Computed values

Within B3LYP-D4/C-PCM, the second transition state in the aqueous cleavage of the Si-P bond of SiH2(OH)-PH2 (a cluster model of phosphorus-doped silicon) by OH⁻ with N(CH3)4⁺ (3 further explicit waters, etchant at 1 mol/L, its parts already together, associative path; at this point: Si-P breaks) is found to have a Si(central)–P(leaving) bond length of 3.096 angstrom and a magnitude of the imaginary wavenumber of 109 cm-1.